Simulation summary

orthorhombic C$_{16}$H$_8$Se$_3$ (space group P2$_1$2$_1$2$_1$, orthorhombic) | HSE06+D3(BJ) (remark: doubtful: it includes the strain energy of another functional's geometry) | energy of formation: 0.1 eV per atom
tetragonal Cd$_2$SnS$_2$Se (space group I4mm, tetragonal) | MACE-MPA-0 (machine-learned potential) | volume: 23 Å³ per atom
HfTa2Co3Zn6 (space group Cmm2), on the lattice of HfTa2Rh3Zn6 | DFT-HSE06 | computed band gap: 0.0 eV
In2WO6 (space group C2/m) | DFT-PBEsol | hole mass (harmonic mean over directions): 1.592 m_e